Calculated properties

Q: What does DD-r2SCAN give for v(Al)–Si(Al) in aluminum arsenide (AlAs) (global-minimum configuration found for each charge state) (remark: not checked against measurements)?
A: The relaxation volume (charge -2, Fermi level at the valence band top) is -14.3 Å³, the relaxation volume (charge -2, Fermi level at the conduction band bottom) is -8.5 Å³, the slope of the formation energy with tensile biaxial strain in the (001) plane (charge -2, Fermi level at the valence band top, minimum over orientations) is 60 meV/%, the slope of the formation energy with tensile biaxial strain in the (001) plane (charge -2, Fermi level at the valence band top, maximum over orientations) is 79 meV/%, the slope of the formation energy with tensile strain under uniaxial stress along [110] (charge -2, Fermi level at the valence band top, minimum over orientations) is 25 meV/% and the slope of the formation energy with tensile strain under uniaxial stress along [110] (charge -2, Fermi level at the valence band top, maximum over orientations) is 40 meV/%.

Q: What does r2SCAN-D4//ωB97X-D3(BJ) give for the product complex of the gas-phase ligand exchange WO(C2H5)F3 + Zn(C2H5)2 → WO(C2H5)2F2 + Zn(C2H5)F (singlet) (remark: not checked against measurements)?
A: The enthalpy at 298 K relative to the separated reactants is -67.0 kJ/mol.

Q: What does optB88-vdW//rev-vdW-DF2 give for N2O(ads) → N2(ads) + O(ads) on Me-amd-precovered (3.1 nm⁻²) Ru(0001) (1.59 nm² cell, Me-amd: N,N'-dimethylacetamidinate) (remark: the same calculation in rev-vdW-DF2 missed its lab check on clean surfaces' barriers; the saddle has no imaginary mode on a rigid slab; the saddle is mainly another motion than the bond's breaking)?
A: The activation barrier from the adsorbed reactant is 0.13 eV, the reverse activation barrier from the separately adsorbed products is 3.10 eV and the energy of the transition state relative to the gas-phase reactant is -1.08 eV.

Q: What does r2SCAN-D4//ωB97X-D3(BJ) give for the gas-phase dissociative ionization e⁻ + ScCp2Br → ScCpBr + Cp⁺ + 2 e⁻ (remark: not checked against measurements)?
A: The thermochemical threshold energy at 0 K is 12.29 eV.

Task: estimate the PBEsol result for Zn_6 on clean Si(100)-p(2×2) with buckled dimers (without surface reaction) (remark: the same calculation in r2SCAN+rVV10 missed its lab check).
Answer: energy of the heaped or upright form less the flat-lying form 1.38 eV

Task: estimate the harmonic transition-state theory on rev-vdW-DF2 result for surface reaction COOH* → CO* + OH* over Al-terminated D0_23-ZrAl3(110) (remark: this method missed its lab check on barriers).
Answer: log10 of the forward rate constant in s⁻¹ (200 °C) 4.7, log10 of the forward rate constant in s⁻¹ (300 °C) 6.2, log10 of the forward rate constant in s⁻¹ (400 °C) 7.2 and log10 of the backward rate constant in s⁻¹ (300 °C, per site at unit coverages) -2.4

Q: What does r2SCAN on r2SCAN+rVV10 geometries give for an Al atom (bonded to 3 Cl, and to N of the surface) of intact adsorbed AlCl3 on TiN(111) slab capped by a complete layer of NH in place of the next N plane (coverage 1.08 × 10¹⁴ cm⁻²) (remark: an idealized termination; a bond of the surface opens)?
A: The Bader charge of Al (ground state) is 2.39 e, the Bader charge of Al (with the core hole, counting its charge) is 2.53 e and the adsorbate's gain of Bader electrons with the core hole (which overstates the charge transfer) is 0.49.

Q: What does HSE06 on r2SCAN geometries give for a Ga atom (bonded to 4 O; 3.56 Å from the defect) at an O vacancy with one H 2.1 Å away (charge -1; as H on metal; the missing O was bonded to 1 In, 1 Ga and 1 Zn; the metals nearest to the vacant site are Zn at 1.5 Å, Ga at 1.6 Å, In at 2.4 Å, Ga at 3.1 Å and Zn at 3.3 Å) in amorphous indium gallium zinc oxide with an atomic ratio of In:Ga:Zn = 1:3:2 (remark: such values missed their lab check; a learned potential made the glass; the structure isn't a minimum in HSE06; metals trap two of the electrons, and in HSE06 such forms are almost never as stable as charge +1)?
A: The quadrupole coupling C_Q of ⁷¹Ga is -8.6 MHz.